Formula, Space group, Functional, Colour parameter L*, CIE a*, b* value, Colour coordinate C* (CIELAB)
orthorhombic V4Si2C, #55, r2SCAN meta-GGA, 79, 0.00, 4, 4